Computed values

Task: estimate the GAM result for Ag5Li (space group Pmmm) (on the lattice of Ag5Cu).
Answer: near-Fermi-level density of states (DOS, window half-width ≈ 0.2 eV) 0.294 states/eV per atom

Q: What does PBEsol give for tetragonal AlIn2NSb2 (space group I-4m2, no. 119)?
A: The near-Fermi-level density of states (DOS, window half-width ≈ 0.2 eV) is 0.312 states/eV per atom.

Q: What does r2SCAN+SOC give for orthorhombic BiCu2Ag (space group Pmmn, no. 59) (on the lattice of InCu2Bi)?
A: The near-Fermi-level density of states (DOS, window half-width ≈ 0.2 eV) is 0.429 states/eV per atom.

Task: estimate the r2SCAN result for ZrMoAl6 (space group P4/mmm).
Answer: near-Fermi-level density of states (DOS, window half-width ≈ 0.2 eV) 0.300 states/eV per atom